Task: estimate the hybrid DFT (HSE06) result for Y5Ge4 [Cmce] (r2SCAN structure, axes b < c < a).
Answer: ballistic conductance per area (across the (001) plane) 0.262 ×10¹⁵ S/m², ballistic conductance per area (across the (100) plane) 0.0570 ×10¹⁵ S/m², ballistic conductance per area (across the (010) plane) 0.259 ×10¹⁵ S/m², ballistic conductance per area (across the (110) plane) 0.230 ×10¹⁵ S/m², ballistic conductance per area (across the (101) plane) 0.236 ×10¹⁵ S/m² and ballistic conductance per area (across the (011) plane) 0.266 ×10¹⁵ S/m²

Q: What does r2SCAN + spin-orbit coupling give for LuPdGa [Pnma, #62] (DFT-r2SCAN optimised structure, b0 < a0 < c0)?
A: The ballistic conductance per area (across the (001) plane) is 0.379 ×10¹⁵ S/m², the ballistic conductance per area (across the (100) plane) is 0.586 ×10¹⁵ S/m², the ballistic conductance per area (across the (010) plane) is 0.555 ×10¹⁵ S/m², the ballistic conductance per area (across the (110) plane) is 0.601 ×10¹⁵ S/m², the ballistic conductance per area (across the (101) plane) is 0.534 ×10¹⁵ S/m² and the ballistic conductance per area (across the (011) plane) is 0.520 ×10¹⁵ S/m².

Task: estimate the hybrid DFT (HSE06) result for CuBe [Pm3̄m, #221] (remark: not checked against measurements).
Answer: ballistic conductance per area (across the (001) plane) 1.15 ×10¹⁵ S/m², ballistic conductance per area (across the (110) plane) 1.16 ×10¹⁵ S/m², ballistic conductance per area (across the (111) plane) 1.23 ×10¹⁵ S/m² and ballistic conductance per area (mean over all planes) 1.18 ×10¹⁵ S/m²

Task: estimate the DFT (r2SCAN) result for Y₃Ni₇B₂ [P6₃/mmc, #194] (at the r2SCAN equilibrium geometry).
Answer: ballistic conductance per area (across the (0001) plane) 0.398 ×10¹⁵ S/m², ballistic conductance per area (across the (10-10) plane) 0.360 ×10¹⁵ S/m², ballistic conductance per area (across the (11-20) plane) 0.362 ×10¹⁵ S/m² and ballistic conductance per area (across the (10-11) plane) 0.374 ×10¹⁵ S/m²

Q: What does LAK give for D0c Pt₃Al (at the r2SCAN equilibrium geometry) (remark: the lattice has imaginary phonons at 295 K in one or more functionals)?
A: The ballistic conductance per area (across the (001) plane) is 0.509 ×10¹⁵ S/m², the ballistic conductance per area (across the (100) plane) is 0.594 ×10¹⁵ S/m², the ballistic conductance per area (across the (110) plane) is 0.618 ×10¹⁵ S/m², the ballistic conductance per area (across the (101) plane) is 0.589 ×10¹⁵ S/m² and the ballistic conductance per area (across the (111) plane) is 0.603 ×10¹⁵ S/m².

Task: estimate the DFT (r2SCAN) result for Ba₂Pd [Pnma, #62] (DFT-r2SCAN optimised structure, b0 < a0 < c0).
Answer: ballistic conductance per area (across the (111) plane) 0.243 ×10¹⁵ S/m²

Q: What does r2SCAN + spin-orbit coupling give for MgIr₃Si₇ [R3̄c, #167] (at the r2SCAN equilibrium geometry)?
A: The ballistic conductance per area (across the (0001) plane) is 0.256 ×10¹⁵ S/m², the ballistic conductance per area (across the (10-10) plane) is 0.271 ×10¹⁵ S/m², the ballistic conductance per area (across the (11-20) plane) is 0.271 ×10¹⁵ S/m² and the ballistic conductance per area (across the (10-11) plane) is 0.274 ×10¹⁵ S/m².

Task: estimate the hybrid DFT (HSE06) result for Lu₄NiGa₁₂ [Im3̄m, #229] (at the r2SCAN equilibrium geometry).
Answer: ballistic conductance per area (across the (001) plane) 0.225 ×10¹⁵ S/m², ballistic conductance per area (across the (110) plane) 0.226 ×10¹⁵ S/m² and ballistic conductance per area (across the (111) plane) 0.232 ×10¹⁵ S/m²

Task: estimate the r2SCAN + spin-orbit coupling result for Y₂Ni₂In [P4/mbm, #127] (at the r2SCAN equilibrium geometry).
Answer: ballistic conductance per area (across the (001) plane) 0.503 ×10¹⁵ S/m², ballistic conductance per area (across the (100) plane) 0.394 ×10¹⁵ S/m², ballistic conductance per area (across the (110) plane) 0.434 ×10¹⁵ S/m², ballistic conductance per area (across the (101) plane) 0.515 ×10¹⁵ S/m² and ballistic conductance per area (across the (111) plane) 0.526 ×10¹⁵ S/m²

Q: What does DFT (r2SCAN) give for KCu₄As₂ [R3̄m, #166] (at the r2SCAN equilibrium geometry)?
A: The ballistic conductance per area (across the (0001) plane) is 0.0298 ×10¹⁵ S/m², the ballistic conductance per area (across the (10-10) plane) is 0.463 ×10¹⁵ S/m², the ballistic conductance per area (across the (11-20) plane) is 0.439 ×10¹⁵ S/m² and the ballistic conductance per area (across the (10-11) plane) is 0.458 ×10¹⁵ S/m².

Q: What does r2SCAN + spin-orbit coupling give for NiPdTe [Pnma, #62] (r²SCAN geometry, b < c < a setting)?
A: The ballistic conductance per area (across the (001) plane) is 0.401 ×10¹⁵ S/m², the ballistic conductance per area (across the (100) plane) is 0.375 ×10¹⁵ S/m², the ballistic conductance per area (across the (010) plane) is 0.550 ×10¹⁵ S/m², the ballistic conductance per area (across the (110) plane) is 0.511 ×10¹⁵ S/m², the ballistic conductance per area (across the (101) plane) is 0.388 ×10¹⁵ S/m² and the ballistic conductance per area (across the (011) plane) is 0.505 ×10¹⁵ S/m².

Q: What does DFT-PBEsol give for Na2CdSn [P63/mmc] (r2SCAN structure) (remark: its Fermi surface is small, so slight doping could change this greatly)?
A: The ballistic conductance per area (across the (0001) plane) is 0.0208 ×10¹⁵ S/m², the ballistic conductance per area (across the (10-10) plane) is 0.0593 ×10¹⁵ S/m², the ballistic conductance per area (across the (11-20) plane) is 0.0588 ×10¹⁵ S/m² and the ballistic conductance per area (across the (10-11) plane) is 0.0555 ×10¹⁵ S/m².

Q: What does hybrid DFT (HSE06) give for Li₂Tl [Cmcm, #63] (r²SCAN meta-GGA geometry, axes labelled b, c, a from longest to shortest)?
A: The ballistic conductance per area (across the (111) plane) is 0.537 ×10¹⁵ S/m².

Q: What does DFT-PBEsol give for Zr₉Ni₁₁ [I4/m, #87] (at the r2SCAN equilibrium geometry)?
A: The ballistic conductance per area (across the (001) plane) is 0.292 ×10¹⁵ S/m², the ballistic conductance per area (across the (100) plane) is 0.318 ×10¹⁵ S/m², the ballistic conductance per area (across the (110) plane) is 0.318 ×10¹⁵ S/m², the ballistic conductance per area (across the (101) plane) is 0.300 ×10¹⁵ S/m² and the ballistic conductance per area (across the (111) plane) is 0.303 ×10¹⁵ S/m².

Task: estimate the hybrid DFT (HSE06) result for ScNiB₄ [Pbam, #55] (r²SCAN geometry, c < a < b setting).
Answer: ballistic conductance per area (across the (001) plane) 0.539 ×10¹⁵ S/m², ballistic conductance per area (across the (100) plane) 0.391 ×10¹⁵ S/m², ballistic conductance per area (across the (010) plane) 0.275 ×10¹⁵ S/m², ballistic conductance per area (across the (110) plane) 0.365 ×10¹⁵ S/m², ballistic conductance per area (across the (101) plane) 0.504 ×10¹⁵ S/m² and ballistic conductance per area (across the (011) plane) 0.525 ×10¹⁵ S/m²

Q: What does DFT (r2SCAN) give for LiAg [I41/amd] (r2SCAN structure) (remark: the lattice has imaginary phonons at 295 K in one or more functionals)?
A: The ballistic conductance per area (across the (001) plane) is 0.715 ×10¹⁵ S/m², the ballistic conductance per area (across the (100) plane) is 0.671 ×10¹⁵ S/m², the ballistic conductance per area (across the (110) plane) is 0.718 ×10¹⁵ S/m², the ballistic conductance per area (across the (101) plane) is 0.702 ×10¹⁵ S/m² and the ballistic conductance per area (across the (111) plane) is 0.689 ×10¹⁵ S/m².